We ran r²SCAN on Cl on O's site in amorphous InGaZnO4 of low density (4.75 g/cm³) (at an O site originally bonded to Zn at 2.06 Å, In at 2.07 Å, In at 2.09 Å, Fermi level at the conduction band minimum, against ½Cl2 and ½O2) (remark: a learned potential made the glass; not checked against measurements; one site in one model) and found that its defect formation energy, q = +1 is 0.69 eV.

We ran HSE06-D3//r²SCAN+rVV10 on H2O adsorbed on amorphous SiO2 with 2.1 OSiMe3 and 2.1 OH per nm² (coverage 0.69 per nm², intact) (remark: not checked against measurements; distant slab atoms move, so it may depend on the cell's size; one small patch, and a learned potential made the glass; the surface is metastable, as it has a lower form) and found that its adsorption energy (negative if bound) is -0.57 eV.

When butylphosphonic acid adsorbed on AlN(0001) surface terminated by NH2 on three quarters of the top Al and by NH3 on the remaining quarter (1.00 nm² cell) is calculated with transition-state theory on HSE06-D3(BJ)//r²SCAN+rVV10 (remark: not checked against measurements; the polar slab has an unscreened field), the activation energy for molecular desorption from the Arrhenius equation at 250 °C is 1.00 eV, the log10 of the molecular desorption rate constant in s⁻¹ at 150 °C is 8.1, the log10 of the molecular desorption rate constant in s⁻¹ at 250 °C is 10.4, the log10 of the molecular desorption rate constant in s⁻¹ at 350 °C is 11.9 and the log10 of the molecular desorption rate constant in s⁻¹ at 450 °C is 13.0.

When gaseous NbO(NH2)⁻ (anion of: amidooxoniobium) is calculated with ωB97M-V//ωB97X-D3(BJ) (remark: a ground state's spin is unsure), the multiplicity of the most stable spin state is 4.

We ran ωB97M(2) with measured sublimation enthalpies and rev-vdW-DF2's formation energy of the solid on the reaction Cu(acac)2(g) + 2 [Al(N(CH3)2)3]2(g) + 4 H2(g) → CuAl2(s) + 2 Al(N(CH3)2)2(acac)(g) + 8 HN(CH3)2(g) (acac: acetylacetonate) (remark: the same calculation in ωB97M-V missed its lab check) and found that its ΔH_298K for the reaction is 1.34 eV.

We ran PW6B95-D3(BJ)//ωB97X-D3(BJ) on the gas-phase silylation reaction WF6 + Si2Cl6 → W(SiCl3)F5 + SiCl3F (remark: not checked against measurements) and found that its activation enthalpy at 298 K relative to the separated reactants on the singlet surface is 231.6 kJ/mol.

When Al-site Cd in Al7 Ga1 N8 in Cm (an ordered alloy, on the 2a site with 4 N neighbours at a mean 1.90 Å) is calculated with HSE (remark: a lower state may be missing; a further charge may be stable; not checked against measurements), the upper limit of the stable charge-state range is 1 e and the lowest stable defect charge state is -1 e.

We ran r²SCAN-D4//PBE0-D3(BJ) on the gas-phase reaction CH3CH2CCH → CH2CCH + CH3 and found that its reaction enthalpy at 298 K is 283.2 kJ/mol.